First-principles data

Compound  Space group  Case  Theory  Remark  Result
AlN (aluminium nitride)  -  (O_N + Si_Al) complex, charge -1, spin 1/2, about Cs symmetry, nucleus: Al with 4 N at 1.86 to 1.89 Å, 3.04 Å from the atom with the most spin, mean of 2 alike  PBEsol on HSE06 geometries  -  ²⁷Al quadrupolar coupling constant 2.10 MHz; local spin population from Voronoi analysis 0.006 electrons
θ-Al2O3  C2/m  Hf on Al's site next to Mg on Al's site, charge -1, spin 1/2, on the Al site with 6 O at a mean 1.93 Å and the Al site with 6 O at a mean 1.93 Å, about C1 symmetry, nucleus: Al with 6 O at 1.82 to 1.94 Å, 3.04 Å from the atom with the most spin  r2SCAN on HSE06 geometries  the sign means little, as η is near 1  ²⁷Al quadrupolar coupling constant -2.93 MHz